First-principles data

HSE06 on r²SCAN geometries gives an O atom (bonded to 2 In, 1 Ga and 1 Zn; 2.74 Å from the defect) at an O vacancy (charge 0; the missing O was bonded to 1 In, 1 Ga and 1 Zn; nearest metals Ga at 1.5 Å, Zn at 1.7 Å, In at 2.3 Å, Zn at 3.0 Å and Zn at 3.2 Å) in a-InGaZnO4 (low density, 5.24 g/cc) (remark: such values missed their lab check; a learned potential made the glass; the structure isn't a minimum in HSE06) a ¹⁷O quadrupolar coupling constant C_Q of 4.23 MHz.

r2SCAN predicts that an O atom (bonded to 1 In and 3 Zn; 3.12 Å from the defect) at an O vacancy holding one H (charge -1; as H on metal; the missing O was bonded to 1 Ga and 3 Zn; nearest metals Zn at 1.4 Å, Zn at 1.4 Å, Zn at 1.6 Å, Zn at 3.4 Å and Zn at 3.4 Å) in amorphous In-Ga-Zn oxide (In:Ga:Zn = 1:3:6) (remark: such values missed their lab check; a learned potential made the glass; metals trap two of the electrons, and in HSE06 such forms are almost never as stable as charge +1) has a ¹⁷O quadrupolar coupling constant C_Q of 2.28 MHz and a η (EFG) of 0.42.

HSE06 on r²SCAN geometries gives an O atom (bonded to 1 In and 3 Zn; 3.66 Å from the defect) at an O vacancy (charge 0; the missing O was bonded to 4 Zn; nearest metals Zn at 1.7 Å, Zn at 1.8 Å, Zn at 2.0 Å, Zn at 2.1 Å and Zn at 2.8 Å) in amorphous In-Ga-Zn oxide (In:Ga:Zn = 1:1:4) (remark: such values missed their lab check; a learned potential made the glass; the sign means little, as η is near 1) a ¹⁷O quadrupolar coupling constant C_Q of -1.94 MHz.

LAK on r²SCAN geometries predicts that an O atom (of a hydroxyl; neighbours In at 2.20 Å (which has 6 O), In at 2.29 Å (5 O); H at 0.982 Å; 0.98 Å from the defect) at interstitial H (charge -1; as a hydroxyl; nearest metals In at 2.5 Å, In at 2.6 Å, In at 2.6 Å, In at 2.7 Å and Zn at 3.4 Å) in amorphous In-Ga-Zn oxide (In:Ga:Zn = 5:1:3) (remark: such values missed their lab check; a learned potential made the glass; it may ionize in a larger cell; metals trap two of the electrons, and in HSE06 such forms are almost never as stable as charge +1; includes a lasting rearrangement of the glass; the sign means little, as η is near 1) has a ¹⁷O quadrupolar coupling constant C_Q of 5.82 MHz and a η (EFG) of 0.97.

r²SCAN with semicore states gives an O atom (bonded to 1 In and 3 Zn at 1.99 to 2.11 Å) in amorphous indium gallium zinc oxide with an atomic ratio of In:Ga:Zn = 3:1:2 (defect-free, quenched sample 4) (remark: such values missed their lab check; a learned potential made the glass) a ¹⁷O quadrupolar coupling constant C_Q of -2.61 MHz.

LAK on r²SCAN geometries gives an O atom (bonded to 3 Ga; 2.33 Å from the defect) at an O vacancy holding two H (charge 0; as two H on metals; the missing O was bonded to 4 Ga; nearest metals Ga at 1.8 Å, Ga at 2.1 Å, Ga at 2.2 Å, Ga at 2.3 Å and Ga at 3.2 Å) in a-Ga2O3 (remark: such values missed their lab check; a learned potential made the glass) a ¹⁷O quadrupolar coupling constant C_Q of 4.05 MHz.

HSE06 on r²SCAN geometries gives an O atom (bonded to 3 In; to 4 In without the defect; 2.56 Å from the defect) at an O vacancy holding one H (charge -1; as H on metal; the missing O was bonded to 3 In and 1 Ga; nearest metals In at 2.2 Å, In at 2.2 Å, Ga at 2.6 Å, In at 2.9 Å and In at 3.0 Å) in amorphous indium gallium zinc oxide with an atomic ratio of In:Ga:Zn = 4:1:1 (remark: such values missed their lab check; a learned potential made the glass; metals trap two of the electrons, and in HSE06 such forms are almost never as stable as charge +1; includes a lasting rearrangement of the glass) a ¹⁷O quadrupolar coupling constant C_Q of 3.68 MHz.

r2SCAN predicts that an O atom (of a hydroxyl; neighbours Ga at 1.88 Å (which has 4 O), Zn at 1.99 Å (4 O); H at 0.989 Å; 0.99 Å from the defect) at interstitial H (charge +1; as a hydroxyl; nearest metals Ga at 2.4 Å, Zn at 2.4 Å, Zn at 2.4 Å, Zn at 2.7 Å and Zn at 2.9 Å) in amorphous Ga-Zn oxide (Ga:Zn = 1:2) (remark: such values missed their lab check; a learned potential made the glass; includes a lasting rearrangement of the glass; the sign means little, as η is near 1) has a ¹⁷O quadrupolar coupling constant C_Q of 5.56 MHz and a η (EFG) of 0.79.

r²SCAN with semicore states predicts that an O atom (bonded to 2 In and 1 Ga at 1.80 to 2.16 Å) in amorphous In-Ga-Zn oxide (In:Ga:Zn = 10:1:1) (defect-free, quenched sample 4) (remark: such values missed their lab check; a learned potential made the glass) has a ¹⁷O quadrupolar coupling constant C_Q of 4.76 MHz.

HSE06 on r²SCAN geometries predicts that an O atom (bonded to 2 In and 1 Ga at 1.92 to 2.14 Å) in amorphous In-Ga-O with In:Ga = 1:2 (defect-free, quenched sample 2) (remark: such values missed their lab check; a learned potential made the glass) has a ¹⁷O quadrupolar coupling constant C_Q of 5.85 MHz.

r²SCAN with semicore states predicts that an O atom (bonded to 3 In and 1 Zn at 1.89 to 2.44 Å) in amorphous indium gallium zinc oxide with an atomic ratio of In:Ga:Zn = 3:2:1 (defect-free, quenched sample 2) (remark: such values missed their lab check; a learned potential made the glass) has a ¹⁷O quadrupolar coupling constant C_Q of 3.86 MHz.

HSE06 on r²SCAN geometries predicts that an O atom (bonded to 2 In and 1 Ga; to 2 In, 1 Ga and 1 Zn without the defect; 2.97 Å from the defect) at an O vacancy (charge +2; the missing O was bonded to 2 Ga and 1 Zn; nearest metals Zn at 2.1 Å, Ga at 2.3 Å, Ga at 2.8 Å, Zn at 3.1 Å and In at 3.1 Å) in amorphous indium gallium zinc oxide with an atomic ratio of In:Ga:Zn = 2:1:2 (remark: such values missed their lab check; a learned potential made the glass) has a ¹⁷O quadrupolar coupling constant C_Q of -4.08 MHz.

LAK on r²SCAN geometries predicts that an O atom (bonded to 2 In and 1 Ga; 3.13 Å from the defect) at an O vacancy holding two H (charge +2; as one H on metal and a hydroxyl; the missing O was bonded to 1 In and 3 Zn; nearest metals Zn at 2.0 Å, Zn at 2.0 Å, In at 2.1 Å, Zn at 2.4 Å and Zn at 3.6 Å) in amorphous indium gallium zinc oxide with an atomic ratio of In:Ga:Zn = 1:1:2 (remark: such values missed their lab check; a learned potential made the glass) has a ¹⁷O quadrupolar coupling constant C_Q of 5.82 MHz.

r2SCAN predicts that an O atom (bonded to 4 In; 3.84 Å from the defect) at interstitial H (charge -1; as a hydroxyl; nearest metals In at 2.4 Å, In at 2.5 Å, In at 2.6 Å, Ga at 2.9 Å and In at 2.9 Å) in amorphous In-Ga oxide (In:Ga = 3:1) (remark: such values missed their lab check; a learned potential made the glass; it may ionize in a larger cell; metals trap two of the electrons, and in HSE06 such forms are almost never as stable as charge +1) has a ¹⁷O quadrupolar coupling constant C_Q of 1.80 MHz and a η (EFG) of 0.59.

HSE06 on r²SCAN geometries predicts that an O atom (bonded to 4 In; 3.25 Å from the defect) at an O vacancy (charge 0; the missing O was bonded to 3 In; nearest metals In at 1.9 Å, In at 2.4 Å, In at 3.1 Å, In at 3.7 Å and In at 3.8 Å) in a-In2O3 (remark: such values missed their lab check; a learned potential made the glass; the structure isn't a minimum in HSE06; it may ionize in a larger cell; includes a lasting rearrangement of the glass) has a ¹⁷O quadrupolar coupling constant C_Q of -3.22 MHz.

LAK on r²SCAN geometries predicts that an O atom (bonded to 1 In and 3 Zn; 3.04 Å from the defect) at an O vacancy (charge +2; the missing O was bonded to 2 In and 2 Zn; nearest metals Zn at 2.0 Å, Zn at 2.4 Å, In at 2.4 Å, In at 2.7 Å and Zn at 3.0 Å) in amorphous indium gallium zinc oxide with an atomic ratio of In:Ga:Zn = 5:1:6 (remark: such values missed their lab check; a learned potential made the glass) has a ¹⁷O quadrupolar coupling constant C_Q of -2.12 MHz.

HSE06 on r²SCAN geometries predicts that an O atom (bonded to 3 In and 1 Ga at 1.99 to 2.58 Å) in amorphous indium gallium zinc oxide with an atomic ratio of In:Ga:Zn = 2:2:1 (defect-free, quenched sample 5) (remark: such values missed their lab check; a learned potential made the glass) has a ¹⁷O quadrupolar coupling constant C_Q of 3.43 MHz.

LAK on r²SCAN geometries gives an O atom (bonded to 1 In and 2 Ga; 2.86 Å from the defect) at an O vacancy holding two H (charge 0; as two H on metals; the missing O was bonded to 1 In and 2 Ga; nearest metals Ga at 1.8 Å, In at 2.1 Å, Ga at 2.9 Å, Ga at 3.0 Å and Ga at 3.3 Å) in amorphous In-Ga-O with In:Ga = 1:1 (remark: such values missed their lab check; a learned potential made the glass; includes a lasting rearrangement of the glass) a ¹⁷O quadrupolar coupling constant C_Q of 5.22 MHz.

HSE06 on r²SCAN geometries predicts that an O atom (bonded to 3 In and 1 Zn; 3.26 Å from the defect) at interstitial H (charge -1; as a hydroxyl; nearest metals Zn at 2.1 Å, Zn at 2.3 Å, Ga at 2.3 Å, In at 2.7 Å and In at 3.0 Å) in amorphous In-Ga-Zn oxide (In:Ga:Zn = 2:1:1) (remark: such values missed their lab check; a learned potential made the glass; it may ionize in a larger cell; metals trap two of the electrons, and in HSE06 such forms are almost never as stable as charge +1) has a ¹⁷O quadrupolar coupling constant C_Q of 3.85 MHz.

r2SCAN gives an O atom (bonded to 1 In and 3 Zn at 1.95 to 2.28 Å) in amorphous In-Zn-O with In:Zn = 1:1 (defect-free, quenched sample 4) (remark: such values missed their lab check; a learned potential made the glass) a ¹⁷O quadrupolar coupling constant C_Q of -2.26 MHz and a η (EFG) of 0.43.

LAK on r²SCAN geometries gives an O atom (bonded to 2 In and 2 Ga; 3.65 Å from the defect) at interstitial H (charge +1; as a hydroxyl; nearest metals In at 2.5 Å, In at 2.7 Å, Ga at 3.0 Å, In at 3.2 Å and In at 3.3 Å) in amorphous indium gallium zinc oxide with an atomic ratio of In:Ga:Zn = 1:4:1 (remark: such values missed their lab check; a learned potential made the glass) a ¹⁷O quadrupolar coupling constant C_Q of -2.48 MHz.

LAK on r²SCAN geometries predicts that an O atom (bonded to 3 In and 1 Zn at 1.96 to 2.22 Å) in amorphous indium gallium zinc oxide with an atomic ratio of In:Ga:Zn = 2:1:3 (defect-free, quenched sample 1) (remark: such values missed their lab check; a learned potential made the glass) has a ¹⁷O quadrupolar coupling constant C_Q of -2.11 MHz.